Calculated properties

3C-SiC in F-43m, Ga-on-C substitution, charge +1, 2 unpaired electrons, no free-carrier scattering by r2SCAN + T-matrix and Boltzmann transport (remark: this method missed its lab check on dopants that give free carriers; the defect's scattering is probably a little low; leaves out scattering by the defect's spin or reorientation; may not be converged in the phonon mesh; rough, as its electronic state depends on the k-points) → threshold defect concentration (10% decrease in lattice thermal conductivity κ<sub>lat</sub>, 300 K) 1.1e+18 cm⁻³, threshold defect concentration (50% decrease in lattice thermal conductivity κ<sub>lat</sub>, 300 K) 3e+19 cm⁻³
beta-Ga<sub>2</sub>O<sub>3</sub>, Ba-on-Ga substitution, tetrahedral Ga site, charge -1, no free-carrier scattering, averaged over directions by PBEsol (partly with r2SCAN force constants) + T-matrix and Boltzmann transport (remark: the same calculation in r2SCAN missed its lab check on dopants that give free carriers; the defect's scattering is probably a little low) → threshold defect concentration (10% decrease in lattice thermal conductivity κ<sub>lat</sub>, 300 K) 9.2e+18 cm⁻³, threshold defect concentration (50% decrease in lattice thermal conductivity κ<sub>lat</sub>, 300 K) 1.8e+20 cm⁻³
ZnInGaO<sub>4</sub> in R3m, Ba-on-In substitution, ordered model, charge -1, no free-carrier scattering, averaged over directions by r2SCAN + T-matrix and Boltzmann transport (remark: this method missed its lab check on dopants that give free carriers; the defect's scattering is probably a little low; the real, disordered material conducts heat much less well) → threshold defect concentration (10% decrease in lattice thermal conductivity κ<sub>lat</sub>, 300 K) 4.1e+19 cm⁻³, threshold defect concentration (50% decrease in lattice thermal conductivity κ<sub>lat</sub>, 300 K) 8.3e+20 cm⁻³
wurtzite ZnO in P63mc, Pb on Zn's site, neutral, averaged over directions by PBEsol (partly with r2SCAN force constants) + T-matrix and Boltzmann transport (remark: the same calculation in r2SCAN missed its lab check) → threshold defect concentration (10% decrease in lattice thermal conductivity κ<sub>lat</sub>, 300 K) 4.9e+18 cm⁻³, threshold defect concentration (50% decrease in lattice thermal conductivity κ<sub>lat</sub>, 300 K) 1.2e+20 cm⁻³
AlN, Au-on-Al substitution, neutral, 2 unpaired electrons, averaged over directions by r2SCAN + T-matrix and Boltzmann transport (remark: this method missed its lab check; leaves out scattering by the defect's spin or reorientation; rough, as its electronic state depends on the k-points) → threshold defect concentration (10% decrease in lattice thermal conductivity κ<sub>lat</sub>, 300 K) 8.6e+17 cm⁻³, threshold defect concentration (50% decrease in lattice thermal conductivity κ<sub>lat</sub>, 300 K) 2.7e+19 cm⁻³
MgO, Cr-on-Mg substitution, neutral, 4 unpaired electrons by PBEsol (partly with r2SCAN force constants) + T-matrix and Boltzmann transport (remark: the same calculation in r2SCAN missed its lab check; leaves out scattering by the defect's spin or reorientation; may not be converged in the phonon mesh; sensitive to a small gap between the defect's levels) → threshold defect concentration (10% decrease in lattice thermal conductivity κ<sub>lat</sub>, 300 K) 4.1e+19 cm⁻³, threshold defect concentration (50% decrease in lattice thermal conductivity κ<sub>lat</sub>, 300 K) 7e+20 cm⁻³
BN in F-43m, interstitial C, charge -1, 1 unpaired electron, no free-carrier scattering by r2SCAN + T-matrix and Boltzmann transport (remark: this method missed its lab check on dopants that give free carriers; the defect's scattering is probably a little low; leaves out scattering by the defect's spin or reorientation) → threshold defect concentration (10% decrease in lattice thermal conductivity κ<sub>lat</sub>, 300 K) 5.3e+18 cm⁻³, threshold defect concentration (50% decrease in lattice thermal conductivity κ<sub>lat</sub>, 300 K) 8.5e+19 cm⁻³
cassiterite (SnO<sub>2</sub>), As-on-O substitution, charge +3, As relaxed off the site, like an interstitial beside a vacancy, no free-carrier scattering, averaged over directions by r2SCAN + T-matrix and Boltzmann transport (remark: this method missed its lab check on dopants that give free carriers; the defect's scattering is probably a little low) → threshold defect concentration (10% decrease in lattice thermal conductivity κ<sub>lat</sub>, 300 K) 5.7e+18 cm⁻³, threshold defect concentration (50% decrease in lattice thermal conductivity κ<sub>lat</sub>, 300 K) 7.7e+19 cm⁻³